First-principles data

Calculations on tetragonal Co4Ge2LaSc3Si2 in #107 with r2SCAN+SOC yield a DOS near EF (about ±0.4 eV) of 0.661 states/eV per atom.

With r²SCAN, we obtain for hexagonal C2MoNb in #174 (remark: doubtful: the average over energy may be far from the value at the Fermi level itself, and can even change the other way) a DOS near EF (about ±0.4 eV) of 0.549 states/eV per atom.

Calculations on orthorhombic C4Cr2NbTa in #74 (Imma ordered phase, 46% dissimilar pairs) with HSE yield a DOS near EF (about ±0.4 eV) of 0.174 states/eV per atom, a spin polarisation near the Fermi level of 2.00 % and a largest local spin magnetic moment μ_spin of 2.525 μB.

Calculations on orthorhombic Cd5FeZr6 in #71 (under an applied pressure of 4 GPa) with GGA-PBEsol yield a DOS near EF (about ±0.4 eV) of 0.759 states/eV per atom.

With r²SCAN, we obtain for monoclinic HfN5Sc5 in #12 (under an applied pressure of 3 GPa) a DOS near EF (about ±0.4 eV) of 0.274 states/eV per atom.

With DFT-LDA, we obtain for orthorhombic GeMg2 in #62 (+1.6% equibiaxial strain in (001)) a DOS near EF (about ±0.4 eV) of 0.203 states/eV per atom, an energy relative to the unstrained structure of 3.528 meV/atom and an average in-plane stress (tensile positive) of 1.788 GPa.

Calculations on orthorhombic GeMn2Pd4Si in #38 (magnetic moments reversed on every other (010) plane) with GGA-PBEsol yield a DOS near EF (about ±0.4 eV) of 0.445 states/eV per atom, a largest local spin magnetic moment μ_spin of 3.784 μB and a ΔE vs. FM start of 5.33 meV per Mn atom.

Calculations on RhCo3Ni2Cu6 in I4/mmm with DFT-LDA yield a DOS near EF (about ±0.4 eV) of 1.246 states/eV per atom, a spin polarisation near the Fermi level of -63.40 % and a largest local spin magnetic moment μ_spin of 1.556 μB.

Calculations on tetragonal IrO4Ti in #113 with r²SCAN yield a DOS near EF (about ±0.4 eV) of 0.350 states/eV per atom and a relative energy vs. I41md ordering of -11.31 meV/atom.

Calculations on monoclinic AgCo2In4Ti4 in #10 with r²SCAN (remark: doubtful: the average over energy may be far from the value at the Fermi level itself, and can even change the other way) yield a DOS near EF (about ±0.4 eV) of 0.656 states/eV per atom.

Calculations on trigonal Ni7PtSn8 in #164 with r²SCAN yield a DOS near EF (about ±0.4 eV) of 0.439 states/eV per atom.

Calculations on orthorhombic B4Mn in #71 (120° spin spiral) with r2SCAN+rVV10 yield a DOS near EF (about ±0.4 eV) of 0.086 states/eV per atom, a largest local spin magnetic moment μ_spin of 0.723 μB and a relative total energy (ferromagnetic start = 0) of -16.00 meV per Mn atom.

With GGA-PBEsol, we obtain for FeCo3 in P4/mmm (remark: not the ground state) a DOS near EF (about ±0.4 eV) of 1.595 states/eV per atom, a spin polarisation near the Fermi level of -10.71 %, a largest local spin magnetic moment μ_spin of 2.391 μB, a magnetocrystalline anisotropy energy (MAE, easy axis positive) of -0.036 meV/atom, an E_MCA/V (easy axis positive) of -0.557 MJ/m³ and a M_orb for the most magnetic atomic species of 0.058 μB.

With r²SCAN, we obtain for Cu3GeS4 in Pmn21 a DOS near EF (about ±0.4 eV) of 0.518 states/eV per atom.

With GGA-PBEsol, we obtain for alpha-AlC2Ti3 (under biaxial strain of -3% in the (11-20) plane, other dimensions fixed) a DOS near EF (about ±0.4 eV) of 0.309 states/eV per atom, an energy relative to the unstrained structure of 31.26 meV/atom and an average in-plane stress (tensile positive) of -14.40 GPa.

Calculations on tetragonal AgCdY10 in #139 with HSE yield a DOS near EF (about ±0.4 eV) of 1.224 states/eV per atom.